Simulation summary

We ran r2SCAN-D4//PBE0-D3(BJ) on the gas-phase reaction Zr(SiH3)Cl3 → Zr(SiH3)Cl2 + Cl (remark: not checked against measurements) and found that its bond dissociation enthalpy (BDE) at 298 K is 504.0 kJ/mol.

We ran CCSD(T)//PBE0-D3(BJ) on the gas-phase reaction AlCl3(py) → AlCl3 + pyridine (py: pyridine) and found that its bond dissociation enthalpy (BDE) at 298 K is 170.1 kJ/mol.

We ran ωB97M(2)//PBE0-D3(BJ) on the gas-phase reaction Mo(OiPr)4 → Mo(OiPr)3 + OiPr (remark: not checked against measurements; a ground state's spin is unsure) and found that its bond dissociation enthalpy (BDE) at 298 K is 337.4 kJ/mol.

When the gas-phase reaction Se(SH)2 → Se(SH) + SH is calculated with PBE0-D3(BJ) (remark: not checked against measurements), the bond dissociation enthalpy (BDE) at 298 K is 218.1 kJ/mol and the entropy of reaction at 298 K and 1 bar is 149 J/(mol K).

When the gas-phase reaction LaCp2(SMe) → LaCp2 + SMe is calculated with ωB97M-V//PBE0-D3(BJ) in PySCF (remark: not checked against measurements), the bond dissociation enthalpy (BDE) at 298 K is 361.0 kJ/mol.

We ran ωB97M-V//PBE0-D3(BJ) on the gas-phase reaction Cu(hfac)2(PH3) → Cu(hfac)2 + PH3 (hfac: hexafluoroacetylacetonato) (remark: this method missed its lab check) and found that its bond dissociation enthalpy (BDE) at 298 K is 25.8 kJ/mol, its reaction Gibbs free energy at 298 K and 1 bar is -7 kJ/mol, its reaction Gibbs free energy at 500 K and 1 bar is -32 kJ/mol and its reaction Gibbs free energy at 700 K and 1 bar is -56 kJ/mol.

We ran ωB97M(2)//PBE0-D3(BJ) on the gas-phase reaction RuBr4 → RuBr3 + Br (remark: not checked against measurements) and found that its bond dissociation enthalpy (BDE) at 298 K is 223.6 kJ/mol.

We ran CCSD(T)//PBE0-D3(BJ) on the gas-phase reaction Ti(CH2Ph)(NMe2)3 → Ti(NMe2)3 + CH2Ph and found that its bond dissociation enthalpy (BDE) at 298 K is 258.4 kJ/mol.

When the gas-phase reaction LaMeCl2 → LaCl2 + Me is calculated with CCSD(T)//PBE0-D3(BJ) (remark: not checked against measurements), the bond dissociation enthalpy (BDE) at 298 K is 269.0 kJ/mol.

When the gas-phase reaction AlH2(CF3) → AlH(CF3) + H is calculated with PBE0-D3(BJ) (remark: not checked against measurements), the bond dissociation enthalpy (BDE) at 298 K is 332.3 kJ/mol and the entropy of reaction at 298 K and 1 bar is 110 J/(mol K).

We ran ωB97M-V//PBE0-D3(BJ) on the gas-phase reaction Ni(PF3)4 → Ni(PF3)3 + PF3 (remark: this method missed its lab check) and found that its bond dissociation enthalpy (BDE) at 298 K is 139.8 kJ/mol, its reaction Gibbs free energy at 298 K and 1 bar is 74 kJ/mol, its reaction Gibbs free energy at 500 K and 1 bar is 27 kJ/mol and its reaction Gibbs free energy at 700 K and 1 bar is -19 kJ/mol.

We ran PBE0-D3(BJ) on the gas-phase reaction AlCl3(NCMe) → AlCl3 + MeCN (NCMe: acetonitrile) (remark: this method missed its lab check) and found that its bond dissociation enthalpy (BDE) at 298 K is 121.1 kJ/mol and its entropy of reaction at 298 K and 1 bar is 140 J/(mol K).

When the gas-phase reaction MgCp2(OMe2) → MgCp2 + Me2O is calculated with r2SCAN-D4//PBE0-D3(BJ) (remark: not checked against measurements), the bond dissociation enthalpy (BDE) at 298 K is 18.7 kJ/mol.

We ran PBE0-D3(BJ) on the gas-phase reaction Ge(iPr)4 → Ge(iPr)3 + iPr and found that its bond dissociation enthalpy (BDE) at 298 K is 283.1 kJ/mol and its entropy of reaction at 298 K and 1 bar is 227 J/(mol K).

We ran CCSD(T)//PBE0-D3(BJ) on the gas-phase reaction AlCl(NMe2)2 → AlCl(NMe2) + NMe2 (remark: not checked against measurements) and found that its bond dissociation enthalpy (BDE) at 298 K is 384.5 kJ/mol.

We ran r2SCAN-D4//PBE0-D3(BJ) on the gas-phase reaction NiCl2(tmeda) → NiCl(tmeda) + Cl (tmeda: tetramethylethylenediamine) and found that its bond dissociation enthalpy (BDE) at 298 K is 370.9 kJ/mol.